At the r2SCAN meta-GGA level, Ba2NiLi3Si2 (space group P3m1, #156) shows a density of 3.778 g/cm³, a mean distance to the nearest neighbour of 2.652 Å, a lattice constant a of 4.359 Å, a lattice constant c of 10.96 Å and a mean distance from the Li site to its 6 nearest neighbours of 2.577 Å.